With r2SCAN meta-GGA, we obtain for triuranium heptaoxide (U₃O₇) (Immm, #71) a calculated band gap of 0.0 eV. Calculations on L12-ordered CrPt₃ with DFT (PBE) yield a density of 17.65 g/cm³, a cohesive energy of 5.43 eV/atom and a states at Fermi level of 1.37 per eV per atom. With spin-polarised G₀W₀@HSE06 (with PBE+U's spin-orbit coupling added), we obtain for MnB2O4 (I-4) (start: HSE06) a band gap by G0W0 from HSE06 with spin-orbit coupling of 7.62 eV, a splitting of the conduction edge between the spins by G0W0 from HSE06 with spin-orbit coupling of 0.00 eV and a margin from the conduction edge up to the lowest empty d level by G0W0 from HSE06 with spin-orbit coupling of 0.63 eV. With r2SCAN+rVV10, we obtain for GdRu₂Si₂ (I4/mmm, #139) a density of 8.32 g/cm³, an energy above competing phases of -164 meV/atom, a cohesive energy of 6.40 eV/atom and a states at Fermi level of 0.46 per eV per atom. With r2SCAN meta-GGA, we obtain for Mg₃O(CN₂)₂ (P-3m1, #164) (remark: without LO-TO splitting) a highest zone-center phonon frequency of 2310 cm-1. Calculations on Heusler Co₂TaSn with r2SCAN meta-GGA yield a volume of 15 Å³/atom. With DFT (PBE), we obtain for KNbSe₂ (P6₃/mmc, #194) a density of 5.18 g/cm³, an energy above competing phases of 34 meV/atom and a cohesive energy of 4.27 eV/atom. With DFT (PBE), we obtain for Na₂Co₃S₆ (P-31m, #162) a volume of 18 Å³/atom. Calculations on Tl₂MnSnTe₄ (I-42m, #121) with r2SCAN meta-GGA yield a net magnetic moment of 0.0 μB/atom. Calculations on Li2HgSBr2 (Cmc21) with HSE06 hybrid DFT yield a calculated band gap of 4.5 eV. With DFT (PBE), we obtain for PaB₄ (P4/mbm, #127) a formation energy of -0.6 eV/atom. With DFT (PBE), we obtain for BaVO3 (Pm-3m) a formation energy of -2.7 eV/atom.